DFT results

amorphous In-Ga-Zn-O (In:Ga:Zn = 2:1:3), mean spectrum of 8 random O atoms, undefected host, quenched structure no. 5, broadening width 1 eV, energies corrected to reproduce the experimental peak in ZnO by LAK with a full core hole on r2SCAN geometries (remark: not checked against measurements; a learned potential made the glass) -> cross-section at the top of the only O K-edge NEXAFS peak 0.98 Mb
amorphous In-Ga mixed oxide with a molar In-to-Ga ratio of 3:1, O atom (neighbours Ga at 1.82 Å (which has 5 O), Ga at 1.96 Å (6 O), In at 2.13 Å (6 O), In at 2.38 Å (6 O)), undefected host, quenched structure no. 8, broadening width 1 eV, energies corrected to reproduce the experimental peak in ZnO by LAK with a full core hole on r2SCAN geometries (remark: not checked against measurements; a learned potential made the glass) -> X-ray absorption cross-section σ at O K-edge peak 1 of 3 1.02 Mb, maximum cross-section σ_max of O K-edge absorption peak 2 of 3 0.96 Mb, O K-edge absorption cross section at the 3rd of 3 peaks 0.71 Mb
amorphous In-Ga-Zn-O (In:Ga:Zn = 1:4:1), O atom (neighbours Ga at 1.84 Å (which has 4 O), Zn at 2.03 Å (4 O), In at 2.07 Å (5 O)), undefected host, quenched structure no. 6, broadening width 1 eV, energies corrected to reproduce the experimental peak in ZnO by r2SCAN with a full core hole (remark: not checked against measurements; a learned potential made the glass) -> X-ray absorption cross-section σ at O K-edge peak 1 of 4 0.96 Mb, maximum cross-section σ_max of O K-edge absorption peak 2 of 4 0.84 Mb, O K-edge absorption cross section at the 3rd of 4 peaks 0.78 Mb, O K-edge absorption cross section at the 4th of 4 peaks 0.34 Mb
amorphous InGaZnO4 of low density (4.75 g/cm³), O atom (neighbours Ga at 1.88 Å (which has 4 O), Ga at 1.91 Å (4 O), In at 2.29 Å (5 O); 2.28 Å from the defect) at an O vacancy (charge +2; the missing O was bonded to 2 In and 1 Ga; nearest metals In at 1.9 Å, In at 2.5 Å, Ga at 2.7 Å, Ga at 3.4 Å and In at 3.8 Å), 1 eV broadening, energy scale calibrated to ZnO's measured peak by r2SCAN with half a core hole (remark: not checked against measurements; a learned potential made the glass) -> X-ray absorption cross-section σ at O K-edge peak 1 of 2 1.20 Mb, maximum cross-section σ_max of O K-edge absorption peak 2 of 2 0.94 Mb
amorphous Ga-Zn mixed oxide with a molar Ga-to-Zn ratio of 5:1, O atom (of a hydroxyl; neighbours Ga at 1.87 Å (which has 5 O), Ga at 1.94 Å (5 O); H at 0.994 Å; 0.99 Å from the defect) at interstitial H (charge +1; as a hydroxyl; nearest metals Ga at 2.4 Å, Ga at 2.4 Å, Ga at 2.6 Å, Zn at 2.7 Å and Zn at 3.1 Å), spectral broadening 1 eV, measured ZnO peak used as the energy calibration standard by r2SCAN with a full core hole (remark: not checked against measurements; a learned potential made the glass) -> X-ray absorption cross-section σ at O K-edge peak 1 of 2 0.98 Mb, maximum cross-section σ_max of O K-edge absorption peak 2 of 2 1.39 Mb
amorphous In-Ga-Zn-O (In:Ga:Zn = 2:1:2), O atom (neighbours In at 2.09 Å (which has 4 O), In at 2.12 Å (5 O), Zn at 2.17 Å (4 O), In at 2.18 Å (5 O); 2.32 Å from the defect) at an O vacancy (charge +2; the missing O was bonded to 2 In, 1 Ga and 1 Zn; nearest metals Ga at 2.1 Å, Zn at 2.4 Å, In at 2.4 Å, In at 2.7 Å and Ga at 3.0 Å), spectral broadening 1 eV, measured ZnO peak used as the energy calibration standard by LAK with a full core hole on r2SCAN geometries (remark: not checked against measurements; a learned potential made the glass; includes a lasting rearrangement of the glass) -> X-ray absorption cross-section σ at O K-edge peak 1 of 3 1.06 Mb, maximum cross-section σ_max of O K-edge absorption peak 2 of 3 0.64 Mb, O K-edge absorption cross section at the 3rd of 3 peaks 0.46 Mb
amorphous Ga-Zn mixed oxide with a molar Ga-to-Zn ratio of 1:2, mean spectrum of 8 random O atoms, undefected host, quenched structure no. 5, broadening width 1 eV, energies corrected to reproduce the experimental peak in ZnO by r2SCAN with half a core hole (remark: not checked against measurements; a learned potential made the glass) -> cross-section at the top of the only O K-edge NEXAFS peak 1.10 Mb
amorphous In-Ga-Zn oxide (In:Ga:Zn = 1:1:2), O atom (neighbours Zn at 1.88 Å (which has 4 O), Zn at 2.04 Å (4 O), In at 2.12 Å (6 O), Zn at 2.14 Å (5 O)), defect-free, quenched sample 6, 1 eV broadening, energy scale calibrated to ZnO's measured peak by LAK with a full core hole on r2SCAN geometries (remark: not checked against measurements; a learned potential made the glass) -> X-ray absorption cross-section σ at O K-edge peak 1 of 4 0.99 Mb, maximum cross-section σ_max of O K-edge absorption peak 2 of 4 0.89 Mb, O K-edge absorption cross section at the 3rd of 4 peaks 0.79 Mb, O K-edge absorption cross section at the 4th of 4 peaks 0.36 Mb
amorphous In-Ga-Zn-O (In:Ga:Zn = 2:3:1), O atom (neighbours Ga at 1.86 Å (which has 4 O), Ga at 2.06 Å (6 O), In at 2.20 Å (5 O), In at 2.23 Å (5 O)), undefected host, quenched structure no. 4, broadening width 1 eV, energies corrected to reproduce the experimental peak in ZnO by LAK with a full core hole on r2SCAN geometries (remark: not checked against measurements; a learned potential made the glass) -> X-ray absorption cross-section σ at O K-edge peak 1 of 3 1.27 Mb, maximum cross-section σ_max of O K-edge absorption peak 2 of 3 0.75 Mb, O K-edge absorption cross section at the 3rd of 3 peaks 0.33 Mb
amorphous In-Ga-Zn-O (In:Ga:Zn = 3:1:1), O atom (neighbours In at 2.06 Å (which has 6 O), In at 2.07 Å (5 O), In at 2.14 Å (5 O)), undefected host, quenched structure no. 6, broadening width 1 eV, energies corrected to reproduce the experimental peak in ZnO by LAK with a full core hole on r2SCAN geometries (remark: not checked against measurements; a learned potential made the glass) -> X-ray absorption cross-section σ at O K-edge peak 1 of 3 1.04 Mb, maximum cross-section σ_max of O K-edge absorption peak 2 of 3 0.48 Mb, O K-edge absorption cross section at the 3rd of 3 peaks 0.53 Mb
amorphous In-Ga mixed oxide with a molar In-to-Ga ratio of 2:1, O atom (neighbours Ga at 1.92 Å (which has 5 O), In at 2.04 Å (5 O), In at 2.13 Å (5 O)), undefected host, quenched structure no. 3, broadening width 1 eV, energies corrected to reproduce the experimental peak in ZnO by r2SCAN with half a core hole (remark: not checked against measurements; a learned potential made the glass) -> X-ray absorption cross-section σ at O K-edge peak 1 of 5 0.79 Mb, maximum cross-section σ_max of O K-edge absorption peak 2 of 5 0.86 Mb, O K-edge absorption cross section at the 3rd of 5 peaks 0.89 Mb, O K-edge absorption cross section at the 4th of 5 peaks 0.69 Mb, O K-edge absorption cross section at the 5th of 5 peaks 0.56 Mb
amorphous Ga-Zn mixed oxide with a molar Ga-to-Zn ratio of 1:1, O atom (neighbours Ga at 1.81 Å (which has 4 O), Ga at 1.83 Å (4 O), Zn at 2.04 Å (4 O); 2.28 Å from the defect) at an O vacancy (charge +2; the missing O was bonded to 1 Ga and 3 Zn; nearest metals Zn at 2.0 Å, Zn at 2.3 Å, Zn at 2.5 Å, Ga at 3.2 Å and Ga at 3.2 Å), spectral broadening 1 eV, measured ZnO peak used as the energy calibration standard by r2SCAN with half a core hole (remark: not checked against measurements; a learned potential made the glass; includes a lasting rearrangement of the glass) -> X-ray absorption cross-section σ at O K-edge peak 1 of 4 0.99 Mb, maximum cross-section σ_max of O K-edge absorption peak 2 of 4 0.82 Mb, O K-edge absorption cross section at the 3rd of 4 peaks 0.87 Mb, O K-edge absorption cross section at the 4th of 4 peaks 0.50 Mb
amorphous In-Ga mixed oxide with a molar In-to-Ga ratio of 1:2, mean spectrum of 64 random O atoms, defect-free model, absolute energies fixed by the experimental peak of ZnO, 1 eV broadening applied by r2SCAN with a full core hole (remark: not checked against measurements; a learned potential made the glass) -> cross-section at the top of the only O K-edge NEXAFS peak 0.99 Mb
amorphous In-Ga-Zn oxide (In:Ga:Zn = 2:2:1), O atom (of a hydroxyl; neighbours Zn at 2.09 Å (which has 4 O), In at 2.16 Å (6 O), Zn at 2.18 Å (6 O); H at 0.977 Å; 0.98 Å from the defect) at interstitial H (charge +1; as a hydroxyl; nearest metals Zn at 2.4 Å, Zn at 2.6 Å, In at 2.7 Å, In at 2.7 Å and In at 2.8 Å), 1 eV broadening, energy scale calibrated to ZnO's measured peak by r2SCAN with a full core hole (remark: not checked against measurements; a learned potential made the glass) -> X-ray absorption cross-section σ at O K-edge peak 1 of 3 1.18 Mb, maximum cross-section σ_max of O K-edge absorption peak 2 of 3 0.96 Mb, O K-edge absorption cross section at the 3rd of 3 peaks 0.39 Mb
amorphous In-Ga-Zn-O (In:Ga:Zn = 4:1:1), O atom (neighbours In at 2.06 Å (which has 6 O), In at 2.06 Å (5 O), In at 2.20 Å (6 O)), undefected host, quenched structure no. 5, broadening width 1 eV, energies corrected to reproduce the experimental peak in ZnO by r2SCAN with a full core hole (remark: not checked against measurements; a learned potential made the glass) -> X-ray absorption cross-section σ at O K-edge peak 1 of 2 1.05 Mb, maximum cross-section σ_max of O K-edge absorption peak 2 of 2 0.91 Mb
amorphous Ga-Zn oxide (Ga:Zn = 2:1), O atom (neighbours Ga at 1.84 Å (which has 4 O), Ga at 1.87 Å (4 O), Ga at 1.88 Å (4 O)), defect-free, quenched sample 1, 1 eV broadening, energy scale calibrated to ZnO's measured peak by r2SCAN with a full core hole (remark: not checked against measurements; a learned potential made the glass) -> X-ray absorption cross-section σ at O K-edge peak 1 of 3 1.38 Mb, maximum cross-section σ_max of O K-edge absorption peak 2 of 3 1.14 Mb, O K-edge absorption cross section at the 3rd of 3 peaks 0.47 Mb